Calculated properties

Q: What does GGA-PBEsol give for cubic Zr2MnS4 (Fd-3m, cubic) (FM ordering)?
A: The magnetic moment is 0.6 μB/atom.

Task: estimate the r2SCAN+SOC result for orthorhombic Nb2RuIrO8 (Imm2, orthorhombic).
Answer: magnetic moment 0.1 μB/atom

Q: What does SCAN give for monoclinic ZnWO4 (P2/c, monoclinic) (remark: doubtful)?
A: The hole mass (harmonic mean over directions) is 1.595 m_e.

Q: What does HSE give for HfZrMo4O16 (C2) (-0.5% biaxial strain in the (001) plane)?
A: The onset of strong absorption (10 per μm) is 4.715 eV, the reflectance at 589 nm is 14.74 %, the refractive index at 589 nm is 2.247, the extinction coefficient at 589 nm is 0.000, the refractive index at 193 nm is 2.411 and the extinction coefficient at 193 nm is 1.535.

Q: What does vdW-DF-C09 give for orthorhombic Mg2TiPN4 (Fmm2, orthorhombic) (remark: doubtful: it includes the strain energy of another functional's geometry)?
A: The formation energy is -1.2 eV/atom.

Q: What does evGW0@r2SCAN give for triclinic C10H5Cl2NO2 (P-1, triclinic)?
A: The computed band gap is 5.4 eV.

Q: What does MACE-MPA-0 (machine-learned potential) give for orthorhombic Li2Ba2BiSb (Imma, orthorhombic) (-1% equibiaxial strain in (001))?
A: The energy relative to the unstrained cell is 1.248 meV/atom and the mean in-plane stress, positive in tension is -0.631 GPa.

Task: estimate the LDA result for Sr2CaPBi (P4/mmm) (at 3 GPa).
Answer: volume 31 Å³/atom